compound  space group  case  observed  theory  result
AgRhHf4  P4/mmm  -  -  LDA+SOC  mean density of states in a window of roughly ±0.2 eV centred on EF 0.559 states/eV per atom
In2GeTe  I-42d  (001) in-plane biaxial strain of -1.6%  -  r2SCAN  lowest q = 0 optical phonon frequency ν_opt (minus sign if imaginary) 39.77 cm⁻¹
europium digermanide  I4/mmm  -  EuGe2 (hexagonal, EuGe2 type, P-3m1): density 6.67 g/cm³ (pycnometry)  PBEsol  crystallographic density Dx 6.864 g cm⁻³; mean NN distance 2.549 Å; a-axis lattice constant 4.202 Å; c lattice constant 8.144 Å; first-shell ⟨d⟩ at the Ge site 2.383 Å
Zr5HfMg3  Cm  -  -  PET-OMAD-S (machine-learned potential)  Hill-averaged shear modulus GH 24.82 GPa; isotropic Young's modulus in the Voigt–Reuss–Hill (VRH) scheme 65.64 GPa; maximum zone-centre vibrational frequency of the computational cell 218.4 cm⁻¹; E_mix (ref. MgZr2 and MgHf2, both R-3m) -0.155 meV/atom; Poisson's ratio (Hill) 0.322; longitudinal sound speed in the polycrystalline material 4.028 km/s